Simulation summary

PBE0-D3(BJ) gives gaseous [Mg(SiH3)2]2 a shortest Mg-Si distance (centre to ligand) of 2.568 Å, a longest Mg-Si distance (centre to ligand) of 2.773 Å, an intrinsic atomic orbital charge on the central Mg of 1.30 e, a Bader charge on the central Mg of 1.51 e and a distance between the two central atoms of 4.208 Å.